With rev-vdW-DF2, we obtain for Cu(dmap) adsorbed on Al-terminated θ-CuAl2(001) precovered with 10.9 O per nm² (1.83 nm² cell, dmap: 1-dimethylamino-2-propoxide) (remark: the surface itself rearranges; the layer rearranges into a lower form than its reference) a total net Bader charge summed over the adsorbate atoms of -0.82 e, a ΔWF on adsorption of -0.80 eV and a largest harmonic frequency of the adsorbed species of 3058 cm⁻¹.
With r²SCAN on r²SCAN+rVV10 geometries, we obtain for a surface Ir atom (bonded to 9 Ir, and to P of the adsorbate; 0.2 Å above the adsorbate-free surface's top heavy atom) beside intact adsorbed PCl3 on bare (111)-oriented iridium surface (at a coverage of 0.98/nm²) (remark: at best metastable, as a reacted form is lower) a ground-state Bader charge of Ir of -0.18 e and a final-state Bader charge of Ir, including the core-hole charge of -0.32 e.
Calculations on the third transition state in the aqueous cleavage of the Si-O bond of Si(OH)3-OH by HF2⁻ (6 further explicit waters, etchant at 1 mol/L, associative path; at this point: Si-O breaks) with ωB97M-V/SMD//B3LYP-D4 yield a Si–O(leaving group) Wiberg bond index of 0.22, a charge of the central Si in Knizia's intrinsic atomic orbital scheme of 1.94 e and a partial charge on the leaving oxygen from intrinsic atomic orbital analysis of -0.76 e.
With HSE, we obtain for Ca on Al's site next to Zn on Al's site in wurtzite AlN [P63mc] (charge 0, spin 1, about C1 symmetry, nucleus: Al with 4 N at 1.86 to 1.89 Å, 3.99 Å from the atom with the most spin) a quadrupole coupling constant CQ(²⁷Al) of -3.71 MHz, an EFG asymmetry (Vxx − Vyy)/Vzz of 0.57, a Voronoi spin population of the atom of -0.002 electrons, a l = 0 projected spin population in the atom's PAW sphere of -0.003 electrons, a p-orbital spin population in the atom's PAW sphere of -0.006 electrons and a Nd↑ − Nd↓ in the atom's PAW sphere of 0.004 electrons.
With DD-r²SCAN, we obtain for the (Si(As)–H(i)) defect complex in cubic boron monoarsenide (ground-state structure at each charge state q) (remark: the pair may not be bound; not checked against measurements) a (0/2−) transition level above the valence band of 1.80 eV, a pressure coefficient of ε(0/-2) − EV of 1 meV/GPa and a d(EC − ET)/dp, 0/-2 level of -8 meV/GPa.
With r²SCAN, we obtain for a Pt(Zn) center in zinc-blende ZnS [No. 216] a nearest-neighbor Pt-S distance (charge state 0) of 2.35 Å, an off-center displacement of Pt (charge state 0) of 0.29 Å, a nearest-neighbor Pt-S distance (charge state -1) of 2.30 Å, an off-center displacement of Pt (charge state -1) of 0.71 Å, a nearest-neighbor Pt-S distance (charge state -2) of 2.25 Å and an off-center displacement of Pt (charge state -2) of 1.11 Å.
Calculations on gaseous GeMeF3 (name: trifluoro(methyl)germane) with binary-encounter-Bethe (BEB) theory on G0W0 levels//ωB97X-D3(BJ) (remark: not checked against measurements) yield a total ionization cross section at an incident electron energy of 15 eV of 0.0737 Å², a total ionization cross section at an incident electron energy of 20 eV of 1.48 Å², a total ionization cross section at an incident electron energy of 30 eV of 4.36 Å², a total ionization cross section at an incident electron energy of 50 eV of 7.30 Å², a total ionization cross section at an incident electron energy of 70 eV of 8.41 Å² and a total ionization cross section at an incident electron energy of 100 eV of 8.78 Å².
With r²SCAN, we obtain for a Zn atom (bonded to 4 O; 1.96 Å from the defect) at an O vacancy with one H 2.1 Å away (charge -1; as H on metal; the missing O was bonded to 1 Ga and 3 Zn; the metals nearest to the vacant site are Ga at 1.7 Å, Zn at 1.8 Å, Zn at 2.0 Å, Zn at 2.6 Å and Zn at 2.7 Å) in a-InGaZnO4 cooled at a rate of 270 × 10¹² K/s (remark: such values missed their lab check; a learned potential made the glass; it may ionize in a larger cell; metals trap two of the electrons, and in HSE06 such forms are almost never as stable as charge +1; includes a lasting rearrangement of the glass) a C_Q (e²qQ/h) of ⁶⁷Zn of 29.5 MHz and an electric-field-gradient (EFG) asymmetry η of 0.40.
Calculations on the reaction MoO2(acac)2(g) + 6 SiH4(g) → Mo(s) + 2 CH2CCHCCH(g) + 6 SiO(g) + 15 H2(g) (acac: acetylacetonate) with r²SCAN+rVV10//rev-vdW-DF2 (remark: this method missed its lab check, putting depositions too far uphill) yield a ZPE-uncorrected reaction energy (electronic energies only) of 19.42 eV, a reaction free energy at 200 °C with each gas at 1 bar of 7.40 eV, a reaction free energy at 300 °C with each gas at 1 bar of 5.22 eV and a reaction free energy at 400 °C with each gas at 1 bar of 3.02 eV.
Calculations on MoF6 on an otherwise clean Ni(111) surface (coverage 1.20 × 10¹⁴ cm⁻², molecular state) with vdW-DF2 (remark: the same calculation in r2SCAN+rVV10 missed its lab check) yield an E_slab+ads − E_slab − E_ads,free of -1.40 eV.
With ωB97M-V/C-PCM//B3LYP-D4, we obtain for the aqueous-phase reaction between SiH3(NH2) and H2O2 forming SiH2(OH)(NH2) and H2O (pure water as a continuum only, non-dissociated solutes at 1 mol/L) (remark: checked against only a few measurements) a ΔG at 25 °C of -436.5 kJ mol⁻¹.
Calculations on substitutional N on an O site near the amorphous SiO2/amorphous InGaZnO4 interface (distance to interface 1 = 2.5 Å, in a-InGaZnO4, nearest neighbors 1 × Ga, 1 × In, 1 × Zn) with HSE (remark: one site in one model) yield a total spin moment in charge state +4 of 1 μ_B, a shortest bond length of the N atom, to O, charge state +4 of 1.282 Å, an IAO partial charge on N (charge state +4) of 0.15 e and a Hirshfeld spin on the main spin-bearing atom, N, q = +4 of 0.56 μ_B.